Simulation summary

Task: estimate the a mean-field microkinetic model on rev-vdW-DF2 (worse than guessing on published processes) result for thermal ALD of NbSi2 on Si-terminated NbSi2(10-12) from NbCp(CO)4, then SiCl4, then H2 (doses: 10 Pa for 2 s then 100 Pa for 10 s then 100 Pa for 10 s, with 5 s purges) (remark: this model missed its lab check; the model has no sink for the precursor's carbon, so any that stays limits growth; saturation is unsure, as dense layers rebuild the surface; no growth of NbSi2, with solid SiC favoured; that may be false, as this functional puts deposition too far uphill).
Answer: net Nb loading per cycle at T = 100 °C 0.00 atoms/nm², net Si loading per cycle at T = 100 °C 0.00 atoms/nm², net Nb loading per cycle at T = 200 °C 0.00 atoms/nm², net Si loading per cycle at T = 200 °C 0.00 atoms/nm², net Nb loading per cycle at T = 300 °C 0.00 atoms/nm² and net Si loading per cycle at T = 300 °C 0.00 atoms/nm²